MgO(111) after surface hydroxylation, with 13.1 OH/nm² in bridging positions, surface Mg atom (bonded to 6 O; 1.1 Å below the surface's top heavy atom; one of 12 alike) | PBEsol ΔSCF on r2SCAN+rVV10 geometries | Mg 2p3/2 core-level shift with respect to the substrate line 0.14 eV
a-InGaZnO₄ with OH coverage of 6.9 nm⁻², Mg atom (bonded to 5 O of the surface) of the adsorbed product of the step O-H* + O-Mg(C5H5)* → (O)2Mg* + CpH (earlier: MgCp2 binds at O-H and loses Cp as CpH), areal coverage of 0.86 per square nanometer | r2SCAN ΔSCF on r2SCAN+rVV10 geometries (remark: not checked against measurements; one small patch, and a learned potential made the glass; the surface is metastable, as it has a lower form; the product may have lower forms) | core-level Mg 2p3/2 binding-energy shift (relative to Mg bonded to 10 C in gaseous MgCp2) -1.49 eV | initial-state part of the Mg 2p3/2 shift (relative to Mg bonded to 10 C in gaseous MgCp2) -0.86 eV | final-state (screening) part of the Mg 2p3/2 shift (relative to Mg bonded to 10 C in gaseous MgCp2) -0.63 eV
bare Ru(0001) surface, Mg atom (bonded to 2 C, and to 4 Ru of the surface) of intact adsorbed MgCp2, areal coverage of 0.99 per square nanometer | r2SCAN ΔSCF on r2SCAN+rVV10 geometries (remark: not checked against measurements; partly dissociated, with a bond stretched by over 18%) | core-level Mg 2p3/2 binding-energy shift (relative to Mg bonded to 10 C in gaseous MgCp2, after adding the adsorbate-free surface's work function) -1.88 eV | initial-state part of the Mg 2p3/2 shift (relative to Mg bonded to 10 C in gaseous MgCp2, after adding the adsorbate-free surface's work function) 1.15 eV | final-state (screening) part of the Mg 2p3/2 shift (relative to Mg bonded to 10 C in gaseous MgCp2, after adding the adsorbate-free surface's work function) -3.03 eV
bare Rh(111), Mg atom (in C5H5Mg; bonded to 5 C, and to 3 Rh of the surface) of reacted MgCp2 (split into C5H5Mg (on Rh) and C5H5 (on Rh)), coverage 1.01 per nm² | PBEsol ΔSCF on r2SCAN+rVV10 geometries (remark: not checked against measurements; other products may be lower) | core-level Mg 2p3/2 binding-energy shift (relative to Mg bonded to 10 C in gaseous MgCp2, after adding the adsorbate-free surface's work function) -1.83 eV
(101) face of alpha-cristobalite SiO₂ carrying 4.9 hydroxyls per square nanometre as single silanols, Mg atom (in H2MgN; bonded to N, and to 2 O of the surface) of the adsorbed product of the step O-Mg(C5H5)* + NH3 → O-Mg(NH2)* + CpH (earlier: MgCp2 binds at O-H and loses Cp as CpH), areal coverage of 0.61 per square nanometer | r2SCAN ΔSCF on r2SCAN+rVV10 geometries (remark: not checked against measurements; the product may have lower forms) | core-level Mg 2p3/2 binding-energy shift (relative to Mg bonded to 10 C in gaseous MgCp2) -0.31 eV | initial-state part of the Mg 2p3/2 shift (relative to Mg bonded to 10 C in gaseous MgCp2) -0.43 eV | final-state (screening) part of the Mg 2p3/2 shift (relative to Mg bonded to 10 C in gaseous MgCp2) 0.12 eV
gaseous bis(N,N'-diisopropylacetamidinato)magnesium (Mg(iPr-amd)2), Mg atom (bonded to 4 N), isolated molecule | r2SCAN ΔSCF on r2SCAN+rVV10 geometries (remark: its lab check passed, but lacked some of these elements) | core-level Mg 2p3/2 binding-energy shift (relative to Mg bonded to 10 C in gaseous MgCp2) -1.82 eV | initial-state part of the Mg 2p3/2 shift (relative to Mg bonded to 10 C in gaseous MgCp2) -1.82 eV | final-state (screening) part of the Mg 2p3/2 shift (relative to Mg bonded to 10 C in gaseous MgCp2) 0.00 eV